Simulation summary

Q: What does PBE give for Sc6AlInN8 (space group P2/m) (+0.5% uniaxial strain along [010])?
A: The largest In–ligand distance in the first coordination shell is 2.300 angstrom and the average Poisson strain is -0.100 %.

Task: estimate the PBE result for orthorhombic ordered Hf0.5Zr0.5TaSi2 (space group Pmm2, #25) (+2% biaxial strain parallel to (001)).
Answer: computed band-gap energy 0.00 eV

Q: What does PBE give for hexagonal Ag2InSn (space group P-6m2, #187) (+0.75% [0001] uniaxial strain)?
A: The DOS within ~0.2 eV of EF is 0.396 states/eV per atom, the strain energy per atom is 0.198 meV atom⁻¹ and the uniaxial stress (+ tensile, − compressive) is 0.571 GPa.

Task: estimate the PBE result for KNa2AuO2 (space group I4mm).
Answer: computed direct band gap 2.346 eV

Task: estimate the HSE06@PBE result for rhombohedral ordered RuSn0.25Si0.75 (space group R3, #146) (remark: doubtful: the step to a band edge, which was taken from another method's bands, may not hold here).
Answer: computed band-gap energy 0.26 eV

Task: estimate the PET-MAD-S 1.6+D3(BJ) (machine-learned potential) result for trigonal Sn3S4Se2 (space group P3m1, #156).
Answer: lowest ω_opt(Γ) (< 0 if imaginary) 22.89 cm-1

Task: estimate the PBE result for rhombohedral ScAlSb2 (space group R3m, #160).
Answer: ΔHf -0.27 eV atom⁻¹

Task: estimate the PBE+U result for orthorhombic La4TlNiO8 (space group Cmmm, #65).
Answer: net magnetic moment μ 0.09 μB/atom

Task: estimate the PBE result for tetragonal TaIrAl2 (space group I-4m2, #119) (+1.2% [110] uniaxial strain) (remark: doubtful: it includes the strain energy of another functional's geometry).
Answer: strain energy per atom -0.556 meV atom⁻¹

Task: estimate the EAM (force field) result for orthorhombic Ti3MoAl8 (space group Imm2, #44) (+1.5% biaxial strain parallel to (001)).
Answer: strain energy per atom 0.938 meV atom⁻¹ and average in-plane normal stress (+ tensile, − compressive) 0.504 GPa

Task: estimate the PBEsol result for monoclinic GeSiN2O (space group P2_1, #4) (-2.4% biaxial strain parallel to (001)).
Answer: electron band mass 0.43 m₀

Q: What does revPBE give for monoclinic YGaAlN3 (space group Cm, #8)?
A: The hole effective mass (harmonic mean over directions) is 1.276 m₀.

Task: estimate the MACE-MPA-0 (machine-learned potential) result for orthorhombic Y2Sc2InGa2N7 (space group Imm2, #44) (+2% biaxial strain parallel to (010)).
Answer: V/N 12.5 Å³ per atom

Task: estimate the PBEsol result for tetragonal protactinium tetrabromide (space group I4_1/amd, #141).
Answer: net magnetic moment μ 0.20 μB/atom

Task: estimate the RPBE result for cubic potassium hexabromostannate (space group Fm-3m, #225) (-1.5% biaxial (110) strain at constant perpendicular cell length).
Answer: computed band-gap energy 1.11 eV

Task: estimate the PBEsol result for rhombohedral YInGa2O6 (space group R3, #146).
Answer: V/N 11.6 Å³ per atom